[HSE] RhTiSi (Pnma): computed energy gap = 0.00 eV
[HSE] W2ZrHfC4 (C2/m), (010) surface, 4.7 Å thick: mean density of states in a window of roughly ±0.2 eV centred on EF = 0.340 states/eV per atom
[TM] ScYO4 (Cm), Ti_Y center, doped with 25% titanium: M_tot per cell = 0.998 μ_B, largest on-site spin moment = 0.202 μ_B
[r²SCAN] GaIn4P4Sb (Imm2), (010) surface, 6.3 Å thick: IP = 4.70 eV
[HSE] Hf4GeC2Bi (P-6m2), (11-20) surface, 8.3 Å thick: workfunction = 3.86 eV
[GGA-PBEsol] Zn3Cu2Au4 (C2/m): mean density of states in a window of roughly ±0.2 eV centred on EF = 0.274 states/eV per atom
[HSE] TiMo5Ge2 (P-4m2), neutral Mo vacancy (next to 2 Ti), 32-atom cell: mean density of states in a window of roughly ±0.4 eV centred on EF = 0.405 states/eV per atom
[GGA-PBEsol] Ag2MnGeS4 (I-4), neutral Cu interstitial, 32-atom cell (remark: doubtful): M_tot per cell = 0.333 μ_B, largest on-site spin moment = 3.909 μ_B
[mBEEF] LiKBr2 (Cmcm), (010) surface, 7.2 Å thick: IP = 7.09 eV
[SCAN+rVV10] As2SO (P-1): mean density of states in a window of roughly ±0.4 eV centred on EF = 0.111 states/eV per atom
[r²SCAN+D3(BJ)-ATM] VMoC2 (P-3m1): formation enthalpy = -0.15 eV per atom
[r²SCAN] Sc3Te2S2 (C2/m), (010) surface, 9.4 Å thick: workfunction = 4.02 eV